Computed values

Q: What does r2SCAN give for an O atom (bonded to 1 Ga and 3 Zn; 3.35 Å from the defect) at an O vacancy (charge +2; the missing O was bonded to 3 In and 1 Zn; nearest metals In at 2.2 Å, In at 2.4 Å, Zn at 2.5 Å, In at 2.5 Å and Zn at 3.1 Å) in glassy InGaZnO₄ (remark: not checked against measurements; a learned potential made the glass; without the cell's charged background, about 0.2 eV higher per unit of positive charge; with the core hole its sign may differ)?
A: The initial-state chemical shift of the O 1s binding energy from its mean in the defect-free film is 0.43 eV and the initial-state O 1s core-level shift (CLS) from the same atom's binding energy in the pristine structure is -0.01 eV.